{"compound": "Hf1 N5 Nb1 Zr3(110)", "space_group": "I4mm, tetragonal", "system": "6.8 Å thin film", "method": "r2SCAN meta-GGA", "remark": "doubtful: the cells may differ in a second way, such as a distortion that only some of them made, so their differences needn't come from the stated change", "surface energy [J/m²]": 1.6}